Formula & Symmetry & System & Functional & Remark & Defect formation enthalpy ΔH$_{f}$ [eV] \\
\hline
Cd3Zn2S4Te & Imm2 & neutral Cd vacancy (site 1 of 3), 30-atom cell, from the pure elements & PET-OMAD-S (machine-learned potential) & - & 1.9 \\
Zr$_{2}$SnPtSe$_{8}$ & P3m1, trigonal & neutral vacancy on the Se sublattice (site 8 of 8), 36-atom cell, from the pure elements & r2SCAN+D3(BJ) & - & 2.3 \\
Zr$_{3}$In & P6$_{3}$/mmc, hexagonal & neutral Zr-on-In antisite (site 1 of 2), 32-atom cell, Zr-rich & r2SCAN+D3(BJ)-ATM & - & 0.4 \\
Sc$_{2}$Pt$_{4}$AlGe & Amm2, orthorhombic & neutral Al-on-Pt antisite (next to 1 Al, 2 Ge, 4 Pt and 4 Sc), 24-atom cell, from the pure elements & GGA-PBEsol & - & 1.0 \\
In3Ga3P4As2 & Pmm2 & neutral P-on-In antisite (next to 2 As and 2 P), 24-atom cell, from the pure elements & LDA & doubtful: it includes the strain energy of another functional's geometry & 2.1 \\
Co$_{2}$Pd$_{3}$ & R$\bar{3}$m, rhombohedral & neutral vacancy on the Pd sublattice (next to 3 Co and 9 Pd), 35-atom cell, Pd-rich & MACE-MPA-0 (machine-learned potential) & - & 1.3 \\
HfGe3Si2N8 & R3m & neutral Hf-on-Ge antisite, 28-atom cell, from the pure elements & PET-OMat-S (machine-learned potential) & - & -3.1 \\
RhIn$_{6}$ & P4/mmm, tetragonal & neutral vacancy on the In sublattice (site 1 of 3), 28-atom cell, Rh-rich & r²SCAN & - & -0.2 \\
MgTi$_{2}$Pd$_{9}$ & P4/mmm, tetragonal & neutral vacancy on the Pd sublattice (site 3 of 4), 48-atom cell, from the pure elements & rMS-RPBEl & doubtful: it includes the strain energy of another functional's geometry & 2.1 \\
Y$_{2}$RuNi$_{3}$P$_{4}$ & P$\bar{4}$m2, tetragonal & neutral vacancy on the P sublattice (site 1 of 3), 30-atom cell, from the pure elements & HSE & doubtful: it includes the strain energy of another functional's geometry & 0.6 \\
OsTlO$_{3}$ & R$\bar{3}$, rhombohedral & neutral Tl-on-Os antisite, 40-atom cell, from the pure elements & LDA & doubtful: it includes the strain energy of another functional's geometry & 1.3 \\
Ba$_{3}$MgTaNbO$_{9}$ & P3m1, trigonal & neutral Nb interstitial, 30-atom cell, from the pure elements & r2SCAN+D3(BJ) & doubtful: it includes the strain energy of another functional's geometry & 6.7 \\
Mg6Pt5Au & P2/m & neutral Pt vacancy (next to 8 Mg and 4 Pt), 24-atom cell, from the pure elements & MACE-MPA-0 (machine-learned potential) & - & 1.8 \\
La$_{3}$PdGe$_{3}$ & Imm2, orthorhombic & neutral vacancy on the Ge sublattice (next to 2 Ge), 35-atom cell, from the pure elements & PET-OMAD-S (machine-learned potential) & - & 1.6 \\
Ga$_{3}$SiCN$_{3}$ & Pm, monoclinic & neutral Si interstitial, 32-atom cell, from the pure elements & MS-B86bl & doubtful: it includes the strain energy of another functional's geometry & 8.6 \\
Zr$_{3}$GaO & Cmcm, orthorhombic & neutral Ga-on-Zr antisite (15-fold site), 30-atom cell, from the pure elements & BEEF-vdW & doubtful: it includes the strain energy of another functional's geometry & 1.2 \\
AuCu$_{3}$Sn$_{2}$Bi$_{2}$ & P3m1, trigonal & neutral Au-on-Cu antisite (next to 1 Au, 1 Cu and 6 Sn), 32-atom cell, from the pure elements & r2SCAN+SOC & doubtful: it includes the strain energy of another functional's geometry & -0.3 \\
Pd$_{9}$AgZn$_{2}$ & P4/mmm, tetragonal & neutral vacancy on the Pd sublattice (site 2 of 4), 48-atom cell, from the pure elements & MACE-MPA-0 (machine-learned potential) & - & 1.1 \\
Zr$_{3}$Pd$_{3}$Zn$_{2}$Al & Amm2, orthorhombic & neutral vacancy on the Zr sublattice (site 2 of 2), 27-atom cell, from the pure elements & r²SCAN & - & 3.1 \\
Cd$_{2}$SeTe & P3m1, trigonal & neutral vacancy on the Cd sublattice (next to 1 Se and 3 Te), 36-atom cell, from the pure elements & r2SCAN+D3(BJ)-ATM+SOC & doubtful: it includes the strain energy of another functional's geometry & 2.7 \\
Mo$_{4}$S$_{2}$Se$_{5}$Te & Pm, monoclinic & neutral Se-on-S antisite (site 2 of 2), 24-atom cell, from the pure elements & LDA & - & 0.6 \\
Sr4Ga3Ge & Pmm2 & neutral O interstitial, 32-atom cell, from the pure elements & r²SCAN & - & -4.6 \\
Rb$_{2}$Cu$_{2}$STe & Amm2, orthorhombic & neutral vacancy on the Rb sublattice (next to 4 Cu, 4 S and 1 Te), 36-atom cell, from the pure elements & r2SCAN+D4 & doubtful: it includes the strain energy of another functional's geometry & 2.7 \\
Fe2CoNi & Cm & neutral Ni vacancy, 36-atom cell, from the pure elements & PET-OMat-S (machine-learned potential) & - & 1.9 \\
Na2CdMnCl6 & R3 & neutral Na vacancy (site 1 of 2), 30-atom cell, from the pure elements & PET-OMat-S (machine-learned potential) & - & 3.5 \\
Zr$_{2}$WMoS$_{8}$ & Pmm2, orthorhombic & neutral vacancy on the S sublattice (next to 2 Mo and 1 Zr), 24-atom cell, from the pure elements & PET-MAD-S 1.6 (machine-learned potential) & doubtful: it includes the strain energy of another functional's geometry & 2.8 \\
W$_{4}$Mo$_{2}$C$_{3}$ & Cm, monoclinic & neutral Mo-on-W antisite (site 3 of 3), 27-atom cell, from the pure elements & r²SCAN & - & -0.2 \\
Na$_{2}$AgSbCl$_{6}$ & R3, rhombohedral & neutral O interstitial, 40-atom cell, from the pure elements & GGA-PBEsol & - & 0.7 \\
Ga8AsSb7 & P2 & neutral Sb vacancy (site 1 of 3), 32-atom cell, from the pure elements & HSE & doubtful: it includes the strain energy of another functional's geometry & 3.6 \\
MgCd3Se4 & P3m1 & neutral Cd vacancy (site 3 of 3), 32-atom cell, from the pure elements & rev-vdW-DF2 & doubtful: it includes the strain energy of another functional's geometry & 3.2 \\
Mg$_{2}$CoAl$_{3}$ & P6$_{3}$/mmc, hexagonal & neutral Mg-on-Co antisite, 36-atom cell, from the pure elements & MACE-MPA-0 (machine-learned potential) & - & 1.8 \\
CoPd$_{2}$Ni$_{2}$ & I4/mmm, tetragonal & neutral vacancy on the Pd sublattice, 25-atom cell, from the pure elements & r²SCAN & - & 1.5 \\